First-principles data

r2SCAN predicts that LaNi2AsP in #129 has an elastic constant (C11) of 205 GPa, an elastic constant (C12) of 87.9 GPa, an elastic constant (C13) of 99.8 GPa, an elastic constant (C33) of 213 GPa, an elastic constant (C44) of 90.1 GPa and an elastic constant (C66) of 55.4 GPa.
r2SCAN+U predicts that Na2RaU2O7 in #139 has an electron effective mass of 4.70 electron masses.
r2SCAN gives MoRu2 in P63/mmc a unscreened plasma energy of free electrons of 4.01 eV, a least unscreened plasma energy over polarisations of 3.88 eV, a lowest plasmon of 10.59 eV, a plasmonic quality −ε1/ε2 at 633 nm of 0.24, a sunlight absorbed by an opaque piece of 28 % and a daylight through a 10 nm film of 8 %.
r2SCAN predicts that CaPdBN in #129 has a field gradient Vzz (Ca) of -1.94 ×10²¹ V/m², a field gradient's asymmetry (Ca) of 0.00, a quadrupole coupling size (Ca) of 1.91 MHz, a highest NQR line (Ca) of 0.409 MHz, a field gradient Vzz (B) of -2.78 ×10²¹ V/m² and a field gradient's asymmetry (B) of 0.00.